[r2SCAN+rVV10] bilayer of ZrSSe (Se-Zr-S from the bottom) on GaSe with its upper layer shifted 7/12 of the cell's long diagonal from AbbA AcB stacking, bottom-up site labels, anion sites upper case, layers lattice-matched by strain, AbbA BaC located at 1/3 (remark: not checked against measurements): total energy relative to the AbbA BaC-stacked bilayer = -2.28 meV per unit cell, interlayer spacing d (between the facing atomic planes) = 3.243 Å, electrostatic potential of the top vacuum region relative to the bottom one = -23.4 mV
[HSE06-D3(BJ) on r2SCAN+rVV10 geometries] anti-aligned MgCl₂-on-GaS bilayer in the AbbA AcB registry, stacking listed bottom to top, anions in uppercase, layers strained to a common in-plane lattice constant (remark: not checked against measurements; sensitive to the layer spacing, which this method didn't relax): total energy relative to the AbbA BaC-stacked bilayer = 65.99 meV per unit cell
[r2SCAN+rVV10] antiparallel bilayer of CdI2-type ZnCl2 on GaS with its upper layer shifted 5/6 of the cell's long diagonal from AbbA AcB stacking, bottom-up site labels, anion sites upper case, layers lattice-matched by strain, AbbA BaC located at 1/3 (remark: not checked against measurements): total energy relative to the AbbA BaC-stacked bilayer = 34.40 meV per unit cell, interlayer spacing d (between the facing atomic planes) = 3.484 Å, electrostatic potential of the top vacuum region relative to the bottom one = 45.5 mV